Calculated properties

Task: estimate the B2GP-PLYP-D3(BJ)//ωB97X-D3(BJ) result for the gas-phase dissociative ionization e⁻ + CHClI2 → CHClI + I⁺ + 2 e⁻ (remark: this method's mean absolute error is over its lab check's limit).
Answer: minimum energy thermochemically required for the reaction at 0 K 12.15 eV

Task: estimate the PBE0-D3(BJ)/SMD//B3LYP-D4 with no outer waters result for the aqueous conversion of [Sn(C6H5N3)(H2O)3]²⁺ (distorted seesaw, singlet, ligand bound by 1 ring N, protonated at ring N) to [Sn(C6H5N3)(H2O)2]²⁺ (trigonal pyramidal, singlet, ligand bound by 1 ring N, protonated at ring N) (balanced by liquid water; ligand, in any protonation state: benzotriazole) (remark: not checked against measurements).
Answer: standard Gibbs free energy change at 25 °C 11.9 kJ mol⁻¹

Q: What does LAK on r2SCAN geometries give for a Ga atom (neighbours O at 1.83, 1.88, 1.91, 1.92 and 2.09 Å; nearest metal Ga at 2.80 Å; 4.61 Å from the defect) at an O vacancy (charge +1; the missing O was bonded to 3 Ga; nearest metals Ga at 1.9 Å, Ga at 2.3 Å, Ga at 2.5 Å, Ga at 2.7 Å and Ga at 2.9 Å) in non-crystalline Ga$_{2}$O$_{3}$ (remark: not checked against measurements; a learned potential made the glass; the structure isn't a minimum in HSE06; the isotropic part lacks core polarization; this form is never the stable one in HSE06)?
A: The Fermi contact term of the ⁶⁹Ga nucleus is 113 MHz, the gallium-69 principal hyperfine value of least magnitude is 108 MHz, the intermediate-magnitude principal value of the ⁶⁹Ga hyperfine tensor is 108 MHz and the principal ⁶⁹Ga hyperfine coupling constant of largest magnitude is 122 MHz.

Q: What does ωB97M-V/C-PCM//B3LYP-D4 with no outer waters and a literature proton hydration energy give for the aqueous half-reaction [Pt(OH)4(H2O)2] + 2 e⁻ ⇌ [Pt(OH)4]²⁻ + 2 H2O (remark: the same calculation in ωB97M-V/SMD missed its lab check)?
A: The standard reduction potential E° versus the standard hydrogen electrode is 0.35 V.

Task: estimate the PBE0-D3(BJ) result for the gas-phase reaction HfCl4(NH2Me) → HfCl4 + MeNH2 (remark: not checked against measurements).
Answer: bond dissociation enthalpy at 298 K 105.2 kJ mol⁻¹ and reaction entropy at 298 K and 1 bar 150 J/(mol K)

Task: estimate the r2SCAN on r2SCAN+rVV10 geometries result for a C atom (in a molecule with no bond to the surface; bonded to 2 O and C) of intact adsorbed acetic acid on (101) face of alpha-cristobalite SiO$_{2}$ with 2.4 O-bound trimethylsilyl groups and 2.4 OH groups per square nanometre (areal coverage of 0.61 per square nanometer) (remark: one of several forms of this termination; at best metastable, as a reacted form is lower; less sure, as electrons probably drifted into a level that the hole pulls down).
Answer: Bader charge of C with the core hole (hole charge included) 0.50 e and Bader electrons gained by the adsorbate upon core-hole creation (overestimates the charge transfer) 0.14

Q: What does HSE06 give for the F interstitial (F$_\text{i}$) in m-HfO$_{2}$ (spin state with total moment 2 μB for defect charge +1 and 1 μB for defect charge 0, metastable form of the defect at charge 0) (remark: the same atoms are lower as another defect; the host also self-traps holes; such energies were too low in their lab check)?
A: The vertical photoionization energy for hole emission from charge state +1 is 2.14 eV.

Q: What does transition-state theory on RPBE//r2SCAN+rVV10 give for the reaction H* + H* → H2(g) (recombinative desorption) at neighbouring atoms of two dimers in one row (Si-H and Si-H) on otherwise clean Si$_{0.75}$Ge$_{0.25}$(001)-(2×1) coherently strained to Si (−1.0% strain) (2.36 nm² simulation cell) (remark: r2SCAN+rVV10 missed its lab check on barriers; one random arrangement of the alloy)?
A: The base-10 logarithm of the barrier-crossing rate constant in s⁻¹ at 400 °C is 0.6, the base-10 logarithm of the barrier-crossing rate constant in s⁻¹ at 600 °C is 3.6, the base-10 logarithm of the barrier-crossing rate constant in s⁻¹ at 800 °C is 5.4 and the base-10 logarithm of the barrier-crossing rate constant in s⁻¹ at 1000 °C is 6.7.

Q: What does transition-state theory on rev-vdW-DF2//r2SCAN+rVV10 (no better than guessing on published processes) give for the initial uptake of bis(ethylbenzene)molybdenum after the inhibitor aniline (100 Pa; a layer with a one-molecule gap in each cell wherever it stays) on pair of bare Mo(110) and, as its reference, amorphous SiO$_{2}$ with 4.1 OH/nm² (partial pressure of the precursor: 10 Pa) (remark: this method missed its lab check on sticking probabilities; first steps on ideal surfaces, not a film's selectivity; one patch of a glass that a learned potential made; the limits are for a further step that takes 1 s or no time; the slab has a lower form; this approach missed its lab check on selectivity; uptake on Mo(110) may be too high; uptake on SiO2 is rough)?
A: The lower bound on log10(r$_{uptake}$ on Mo(110) / r$_{uptake}$ on SiO$_{2}$) at 150 °C is 6.5, the lower bound on log10(r$_{uptake}$ on Mo(110) / r$_{uptake}$ on SiO$_{2}$) at 250 °C is 6.4, the lower bound on log10(r$_{uptake}$ on Mo(110) / r$_{uptake}$ on SiO$_{2}$) at 350 °C is 6.3, the maximum log10 ratio of uptake rates, Mo(110) over SiO$_{2}$, at 150 °C (upper bound) is 8.9, the maximum log10 ratio of uptake rates, Mo(110) over SiO$_{2}$, at 250 °C (upper bound) is 10.9 and the maximum log10 ratio of uptake rates, Mo(110) over SiO$_{2}$, at 350 °C (upper bound) is 12.3.

Q: What does DD-RSH-CAM give for a C atom occupying a Sc lattice site (C$_\text{Sc}$) in C-type Sc$_{2}$O$_{3}$ (24d site, 6-fold O coordination, mean distance 2.12 Å)?
A: The nearest-neighbour C–O distance, charge state +1 is 1.27 angstrom, the C off-site displacement, q = +1 is 1.09 angstrom, the nearest-neighbour C–O distance, charge state -1 is 1.29 angstrom and the C off-site displacement, q = -1 is 1.59 angstrom.

Task: estimate the r2SCAN result for titanium iridium silicide (TiIrSi) (Pnma) (r2SCAN-optimized geometry with lattice parameters b < a < c).
Answer: areal ballistic conductance for transport normal to the (111) plane 0.424 ×10¹⁵ S/m²

Q: What does RPBE//rev-vdW-DF2 give for WF* → W* + F* on W(110) (remark: this method puts whole depositions too far uphill)?
A: The reaction energy with each species adsorbed separately is 0.86 eV.

Task: estimate the r2SCAN + spin-orbit coupling + Boltzmann transport with a constant mean free path result for Li2PdSb (F-43m) (r2SCAN structure) (remark: the same calculation in r2SCAN missed its lab check).
Answer: effective carrier density derived from the magnitude of the averaged Hall coefficient at 295 K 2.35 ×10²² cm⁻³ and Hall mobility at 295 K normalized to a 1 nm mean free path 2.22 cm²/Vs

Q: What does B2GP-PLYP-D3(BJ)//ωB97X-D3(BJ) give for electron-induced heterolytic cleavage of gas-phase PO into the P cation and the O anion (remark: not checked against measurements)?
A: The minimum energy thermochemically required for the reaction at 0 K is 15.01 eV.

Q: What does PBEsol give for TiO$_{2}$:Ca (rutile, 1 Ca_Ti + 1 V_O in 8 f.u.) (Cm symmetry, lowest in energy of the configurations tested, zero-stress cell, axes as in ideal rutile (a ≤ b), single domain at constant strain and 0 K) (remark: the same calculation in r2SCAN+rVV10 missed its lab check; undoped rutile TiO2 comes out much too soft)?
A: The dielectric constant along c between fields of ±1 MV/cm is 30.8, the induced polarization P$_{ind}$ at E = 1 MV/cm (along c, stiffer polarity) is 2.63 μC cm⁻², the stored energy density at 1 MV/cm along c (stiffer field polarity) is 1.31 J/cm³, the induced dipole moment per unit volume at 1 MV/cm along +c or −c, whichever is dielectrically softer is 2.64 μC cm⁻² and the c-axis energy storage density (ESD) at 1 MV/cm for the softer polarity is 1.32 J/cm³.

Q: What does r2SCAN give for an O atom (bonded to 2 In and 2 Zn; 3.08 Å from the defect) at interstitial H (charge -1; as H on metal; nearest metals In at 1.8 Å, In at 2.9 Å, Zn at 3.3 Å, In at 3.4 Å and Zn at 3.5 Å) in reduced-density amorphous InGaZnO$_{4}$ (ρ = 5.24 g cm⁻³) (remark: not checked against measurements; a learned potential made the glass; usually not the lowest form at this charge; without the cell's charged background, about 0.2 eV higher per unit of positive charge; with the core hole its sign may differ)?
A: The ΔE$_{B}$(O 1s, initial state) with respect to the pristine-film O average is 0.06 eV and the initial-state O 1s core-level binding energy shift relative to the same atom in the defect-free structure is -0.31 eV.

Task: estimate the transition-state theory on ωB97M-V//r2SCAN+rVV10 result for MoO2Cl2 adsorbed on a full inhibitor layer of butanethiol (bound by BuSH + OH* → C4H9S* + H2O; 3.0 per nm²), less one molecule per cell, on hydroxylated monoclinic ZrO2(-111), with 4.5 bridging OH per nm² (1.33 nm² cell) (remark: not checked against measurements; with estimated vibrations).
Answer: molecular desorption activation energy from the local Arrhenius slope at 400 °C 2.47 eV, base-10 logarithm of the rate constant for desorption of the intact molecule in s⁻¹ at 250 °C -5.2, base-10 logarithm of the rate constant for desorption of the intact molecule in s⁻¹ at 400 °C 0.1 and base-10 logarithm of the rate constant for desorption of the intact molecule in s⁻¹ at 550 °C 3.5

Task: estimate the CCSD(T)//ωB97X-D3(BJ) result for the gas-phase ligand exchange BBr3 + Al(CH3)3 → BBr2CH3 + Al(CH3)2Br (remark: not checked against measurements; its basis overbinds saddles with such heavy atoms, so the barrier is probably too low).
Answer: singlet TS enthalpy relative to isolated reactants (T = 298 K) 2.1 kJ mol⁻¹

Task: estimate the binary-encounter-Bethe (BEB) theory on Hartree-Fock orbitals with an ωB97M-V threshold result for gaseous BFBr2 (name: dibromofluoroborane) (remark: not checked against measurements).
Answer: 12 eV total electron ionisation (EI) cross-section 0.149 Å², 15 eV total electron ionisation (EI) cross-section 1.39 Å², 20 eV total electron ionisation (EI) cross-section 3.63 Å², 30 eV total electron ionisation (EI) cross-section 6.71 Å², 50 eV total electron ionisation (EI) cross-section 9.18 Å² and 70 eV total electron ionisation (EI) cross-section 9.65 Å²

Task: estimate the HSE06 on r2SCAN geometries result for an O atom (bonded to 2 Ga and 2 Zn; 3.92 Å from the defect) at interstitial H (charge +1; as a hydroxyl; nearest metals Zn at 2.6 Å, Zn at 2.7 Å, Zn at 2.8 Å, Zn at 3.0 Å and Zn at 3.0 Å) in amorphous gallium zinc oxide with an atomic Ga:Zn ratio of 1:5 (remark: such values missed their lab check; a learned potential made the glass; includes a lasting rearrangement of the glass; the sign means little, as η is near 1).
Answer: ¹⁷O QCC (C_Q) 2.85 MHz

Task: estimate the HSE06-D3//r2SCAN+rVV10 result for AlCl₃ on the bare, symmetric-dimer (2×1)-reconstructed diamond(100) surface (adsorbed as the whole molecule, 0.99 per square nanometre) (remark: the same calculation in r2SCAN+rVV10 missed its lab check; partly dissociated, with a bond stretched by over 18%).
Answer: adsorption energy relative to ½ Al$_{2}$Cl$_{6}$ -1.74 eV

Task: estimate the HSE06 result for substitutional Al at the In site with added H near the interface between amorphous Al$_{2}$O$_{3}$ and bixbyite In$_{2}$O$_{3}$(001) (6.6 Å away from interface 1, within the bixbyite In$_{2}$O$_{3}$) (remark: one site in one model).
Answer: net magnetic moment (spin only) in charge state +1 0.00 μB

Q: What does TASK on r2SCAN geometries give for heavily bismuth-doped 3C-SiC (F-43m, doping concentration 1.8×10²¹ cm⁻³, 3.7% C-site substitution) (without spin-orbit coupling, periodic arrangement of neutral dopant atoms, undoped bulk r2SCAN cell dimensions) (remark: not checked against measurements)?
A: The E$_{F}$ − E$_{C}$ is 0.645 eV.

Task: estimate the PBE0-D3(BJ)//ωB97X-D3(BJ) result for the gas-phase dissociative ionization e⁻ + IrCp(C2Me2)(CO) → IrCp(C2Me2) + CO⁺ + 2 e⁻ (C2Me2: 2-butyne) (remark: not checked against measurements).
Answer: minimum energy thermochemically required for the reaction at 0 K 15.26 eV